DFT results

| compound | case | theory | remark | result |
|---|---|---|---|---|
| α-cristobalite SiO₂(101) with a surface chlorine density of 4.9 nm⁻² | etch step (*O)3SiCl + HF(g) + HF(g) → (*O)2SiClF + *OH + HF(g) (HF breaking the Si-O back bond, with a second HF as the proton's relay), simulation box with 1.63 nm² in-plane area | r²SCAN+rVV10 | - | Δμ per cell along the outward normal (final minus initial surface, any gaseous product removed) 0.06 e Å |
| bare (110) surface of GaP | etch step *GaF2 + F2(g) → *GaF2-F + F (on 1 P), where F is shared with Ga (F2 splitting its F-F bond; once the site has reacted with 2 F2), simulation box with 1.25 nm² in-plane area | r²SCAN+rVV10 | a surface atom is also pulled from its site | dipole change Δμ per cell along the outward surface normal (adsorbed-product state minus starting surface) -0.02 e Å |
| hydrogen-passivated Si(100)-2×1 surface with one hydrogen atom on each dimer atom | etch step (*Si)2(*SiH)SnH + H2O2(g) → (*Si)(*SiH)SnH(OH) + *Si(OH) (H2O2 breaking the Sn-Si back bond; Sn in place of the reacting Si atom), simulation box with 1.18 nm² in-plane area | r²SCAN+rVV10 | - | dipole change Δμ per cell along the outward surface normal (adsorbed-product state minus starting surface) -0.03 e Å |